Computed values

F on O's site next to a vacancy of La in rhombohedral LaAlO3 (R-3c) (in its lowest form at each charge) was studied in HSE06 hybrid DFT (remark: rough, as the host's stress is far from linear; the supercell may bias an open shell's anisotropy; not checked against measurements), where its change in defect formation energy at -1.5% volumetric strain under hydrostatic deformation, charge state 0 equals -3 meV, its change in defect formation energy at +1.5% volumetric strain under hydrostatic deformation, charge state 0 equals -5 meV, its change in defect formation energy at +2% biaxial strain in the (001) plane for charge state 0 equals -48 meV and its ΔE_form (-1% strain, uniaxial stress ∥ [100], q = 0, most stable orientation) equals 13 meV.
Within r²SCAN molecular dynamics, the recoil ejection of Cl from the surface of chlorinated rutile TiO2(110), with 2.6 terminal Cl and 2.6 bridging Cl per nm² (outward normal impulse on an outermost chlorine atom bound to 1 surface titanium atom, recoil energy 4.646 eV, one trajectory in a 1.15 nm² simulation cell at 0 K) is found to have a restoring force on Cl at 10.49 fs of 2.59 eV/Å, a restoring force on Cl at 23.58 fs of 2.16 eV/Å, a restoring force on Cl at 40.05 fs of 1.48 eV/Å, a restoring force on Cl at 58.05 fs of 0.87 eV/Å and a restoring force on Cl at 82.05 fs of 0.33 eV/Å.
the aqueous cleavage of the Si-O bond of Si(OSi(OH)3)F2-OSi(OH)3 (a cluster model of SiO2) by HF2⁻ (3 additional explicit water molecules, 1 M etchant, associative mechanism) was studied in ωB97M-V/SMD//B3LYP-D4 (remark: this method missed its lab check), where its electronic energy of the pre-reaction complex with respect to the separated reactants equals -81.8 kJ mol⁻¹, its ΔE_elec of TS1 (Si-F formation) vs. separated reactants equals -62.0 kJ mol⁻¹, its relative electronic energy of the first intermediate (adduct, separated reactants = 0) equals -76.6 kJ mol⁻¹, its TS2 electronic energy relative to separated reactants (Si-F bond forming, H transfer) equals -70.2 kJ mol⁻¹, its electronic energy of the addition intermediate Int2 relative to the separated-reactant asymptote equals -98.7 kJ mol⁻¹ and its ΔE(TS3, H transfer) relative to isolated reactants equals -96.3 kJ mol⁻¹.
Within r2SCAN meta-GGA, an O atom (bonded to 4 In; 3.11 Å from the defect) at interstitial H (charge -1; as H on metal; nearest metals In at 1.8 Å, In at 1.9 Å, In at 3.0 Å, In at 3.5 Å and Zn at 3.6 Å) in indium zinc oxide (amorphous, 5 In per 1 Zn) (remark: not checked against measurements; a learned potential made the glass; usually not the lowest form at this charge; without the cell's charged background, about 0.2 eV higher per unit of positive charge; with the core hole its sign may differ) is found to have an O 1s binding energy shift without final-state effects, relative to the O average in the defect-free film of -0.11 eV and an O 1s BE shift (initial state only, same atom, defective minus pristine) of 0.09 eV.
Within r²SCAN with half a core hole, the mean spectrum of 8 random O atoms in indium gallium oxide (amorphous, 1 In per 5 Ga) (defect-free, melt-quenched sample 4, broadened by 1 eV, energy scale aligned to the experimental peak of ZnO) (remark: such values missed their lab check; a learned potential made the glass) is found to have a rising-edge energy at 0.25 Mb in the O K-edge absorption spectrum of 532.68 eV, an O K-edge absorption centroid position in the 528–548 eV window of 539.38 eV, an energy position of peak 1 of 2 in the O K-edge X-ray absorption near-edge structure of 535.1 eV and an energy of the 2nd of 2 peaks in the O K-edge XANES of 540.0 eV.
Within B3LYP-D4/C-PCM, the first transition state in the aqueous cleavage of the Si-O bond of Si(C6H5)(OH)2-OSiH3 (a cluster model of a low-k film or a silane's monolayer) by H3PO4 (3 further explicit waters, etchant at 1 mol/L, associative path; at this point: Si-O forms) is found to have a length of the Si–O bond to the leaving group of 1.676 Å, an unsigned wavenumber of the imaginary mode of 75 cm⁻¹, an interatomic distance r(Si-O) for the developing bond of 2.320 Å and an angle between the incoming and leaving groups at the reaction center of 174 degrees.
An O atom (bonded to 2 In, 1 Ga and 1 Zn at 1.89 to 2.31 Å) in a-InGaZnO (In:Ga:Zn = 3:2:1) (defect-free, melt-quenched sample 7) was studied in LAK on r²SCAN geometries (remark: such values missed their lab check; a learned potential made the glass), where its electric quadrupole coupling constant C_Q of the O-17 nucleus equals 2.18 MHz.
Within TASK on r²SCAN geometries, GaN:Sn (P63mc, [Sn] = 1.2×10²¹ cm⁻³, 2.78% of N sites) (periodic charge-neutral doping, pristine r2SCAN lattice constants, SOC not included) (remark: not checked against measurements) is found to have a calculated energy gap change due to doping, between the band edges of host character of 0.169 eV.
The reaction C2H5* + H* → C2H6(g) (recombinative desorption) at two top atoms that face each other across a trough (Ga-C2H5 and P-H) on (110) face of GaP, otherwise bare (simulation cell of area 1.25 nm²) was studied in r²SCAN+rVV10, where its zero-point-energy contribution to the activation barrier equals -0.09 eV and its zero-point correction to ΔE_rxn to the separated products equals 0.06 eV.
Within r²SCAN+rVV10 with HSE06 band edges, the Ag_Bi defect in α-Bi2Se3 (remark: spin-orbit coupling matters here, and is left out; less sure for a partly filled d or f shell; this method missed its lab check) is found to have a (1-/2-) level relative to the valence band maximum of 0.06 eV and a (1-/2-) level's depth below the conduction band minimum of 0.75 eV.
The reaction OH(surface) + 1/2 Cl2(g) → Cl(surface) + 1/2 O2(g) + 1/2 H2(g) on hydroxyl-terminated monoclinic-phase ZrO2(001) carrying 7.5 bridging OH groups per nm², after 7.5 OH groups per nm² were each replaced by one Cl (cell area 1.07 nm²) was studied in rev-vdW-DF2//r²SCAN+rVV10 (remark: not checked against measurements), where its mean reaction energy between zero coverage and this coverage equals 1.64 eV.
Within r2SCAN meta-GGA, a Zn atom (bonded to 4 O; 2.99 Å from the defect) at an O vacancy with two H 3.6 and 3.9 Å away (charge +2; as one H on metal and a hydroxyl; the missing O was bonded to 1 In and 3 Zn; the metals nearest to the vacant site are Zn at 1.7 Å, Zn at 2.2 Å, Zn at 2.2 Å, In at 2.5 Å and Zn at 3.0 Å) in a-InGaZnO (In:Ga:Zn = 2:1:3) (remark: not checked against measurements; a learned potential made the glass; without the cell's charged background, about 0.2 eV higher per unit of positive charge; with the core hole its sign may differ) is found to have a Zn 1s binding energy shift without final-state effects, relative to the Zn average in the defect-free film of -0.13 eV and a Zn 1s BE shift (initial state only, same atom, defective minus pristine) of -0.07 eV.
The reaction HF(g) → HF(surface, split or whole) on hydroxylated α-Al2O3(1-102), with 4.1 terminal OH and 4.1 bridging OH per nm², after adsorbing 1.6 HF per nm² (cell area 1.22 nm²) was studied in HSE06//r²SCAN+rVV10 (remark: not checked against measurements; the starting surface has a lower form), where its mean reaction energy between zero coverage and this coverage equals -2.29 eV and its mean energy of reaction for raising the coverage from 0.8 per nm² to this value equals -2.29 eV.
Within RPBE, hexagonal WC (P-6m2) (WC structure, under uniaxial compressive stress along [2-1-10]) is found to have a true compressive stress at 0.8% compression of 4.88 GPa, a true compressive stress at 2% compression of 12.8 GPa, a true compressive stress at 4% compression of 27.7 GPa, a true compressive stress at 6% compression of 44.7 GPa, a true compressive stress at 8% compression of 64.5 GPa and a true compressive stress at 10% compression of 87.3 GPa.
the Σ = 5 (310) symmetric tilt boundary about [001] in fcc copper decorated with substitutional germanium (1 Ge per 0.20 nm² of GB, tension ⊥ GB, 0 K, fixed lateral cell, 40-site bicrystal, min. lateral size 3.6 Å, GB–GB distance 12 Å) was studied in r2SCAN meta-GGA, where its mean lateral stress σ_lat at the normal-stress peak, tension positive equals 9.1 GPa and its shear stress on the boundary plane at the peak normal stress equals 0.0 GPa.
Within r²SCAN+rVV10, the etch step CCl4(g) → CCl3 (on 2 Ti) + Cl (on 1 Ti), where the CCl3 is held only through its Cl, with no bond from its C to the surface (CCl4 breaking its C-Cl bond) on SrTiO3(001) (tetragonal phase, TiO2 termination, no adsorbates) (cell area 1.21 nm²) (remark: the saddle may be that of another motion) is found to have a ΔZPE of activation from the adsorbed state of -0.06 eV and a ZPE(TS) − ZPE(separated reactants) of -0.04 eV.
the reaction Mo(PhMe)2* → Mo(PhMe)* + PhMe* on Mo(110) precovered with 9.1 H per nm² (1.75 nm² cell) was studied in harmonic transition-state theory on RPBE//rev-vdW-DF2 (remark: the path may rise further; only an estimate, as no saddle converged; may be too fast, as any rise to the separated fragments isn't counted; the reactant is unbound in this method, so this means little), where its 200 °C forward rate constant, log10(k/s⁻¹) equals 5.0, its 300 °C forward rate constant, log10(k/s⁻¹) equals 6.2 and its 400 °C forward rate constant, log10(k/s⁻¹) equals 7.1.
Within rev-vdW-DF2, atomic H adsorbed on Al/Sc-terminated Al3Sc(111) precovered with 8.6 Br per nm² (1.16 nm² cell) (remark: this method missed its lab check on clean surfaces) is found to have a ΔE_form, H2(g) reference of -0.26 eV and a weakening of adsorption relative to the clean surface (positive if weaker) of 0.17 eV.
Mo substituting for Al at the coincidence interface of RuAl(110) with O-terminated α-quartz SiO2(0001) (substituting for Al 2.8 Å from the interface plane, one solute atom per 1.26 nm², matched at 10:6 surface cells, rotated by 0°, SiO2 strained by 1.1% and -1%) was studied in r2SCAN meta-GGA (remark: not checked against measurements; an idealized interface, with no sites tried inside the SiO2; the partner has distorted; may not be fully relaxed; the host has moments that may be an artifact; the interface was relaxed in a higher electronic state), where its E_seg relative to a substitutional site in bulk RuAl (negative if bound) equals 0.84 eV.
The Pd_La defect in cubic La2O3 (Ia-3) (8a site, CN = 6 (O), d_avg = 2.45 Å) was studied in DD-RSH-CAM (remark: a further charge may be stable), where its lowest stable charge state q equals -3 e.
Within r²SCAN on r²SCAN+rVV10 geometries, the adsorbed product of the step O-H* + AlMe3 → O-AlMe2* + CH4 on surface-hydroxylated m-HfO2(-111) (2.3 OH_t and 2.3 OH_br per nm²) (surface coverage 0.76 nm⁻²) (remark: the product may have lower forms) is found to have a change in vacuum level on adsorption (after minus before) of 0.03 eV.
An In atom (neighbours O at 2.08, 2.09, 2.17, 2.20, 2.25 and 2.42 Å; nearest metal In at 3.07 Å; 2.6 Å from the defect) at interstitial H (charge +1; as a hydroxyl; nearest metals In at 2.5 Å, In at 2.6 Å, In at 2.7 Å, In at 2.8 Å and In at 2.9 Å) in amorphous In2O3 was studied in HSE06 ΔSCF on r²SCAN geometries (remark: not checked against measurements; a learned potential made the glass; without the cell's charged background, about 0.2 eV higher per unit of positive charge), where its In 3d XPS binding energy shift vs. the mean over In atoms in the defect-free film equals 0.29 eV.
gas-phase ligand exchange between InCl3 and Ga(CH3)3 to form In(CH3)Cl2 and Ga(CH3)2Cl was studied in collision theory for hard spheres 5 Å across (remark: not checked against measurements; no saddle was found, and the real rate may be far lower), where its log10 of an upper limit on the rate constant (cm³ molecule⁻¹ s⁻¹) at 100 °C in the high-pressure limit equals -9.6, its log10 of an upper limit on the rate constant (cm³ molecule⁻¹ s⁻¹) at 200 °C in the high-pressure limit equals -9.5, its log10 of an upper limit on the rate constant (cm³ molecule⁻¹ s⁻¹) at 300 °C in the high-pressure limit equals -9.5 and its log10 of an upper limit on the rate constant (cm³ molecule⁻¹ s⁻¹) at 400 °C in the high-pressure limit equals -9.5.
atomic H adsorbed on Al/Ir-terminated IrAl(110) precovered with 15.6 Al per nm² (1.02 nm² cell) was studied in r²SCAN+rVV10//rev-vdW-DF2 (remark: the same calculation in rev-vdW-DF2 missed its lab check on clean surfaces), where its ΔE_form, H2(g) reference equals -0.28 eV and its weakening of adsorption relative to the clean surface (positive if weaker) equals 0.45 eV.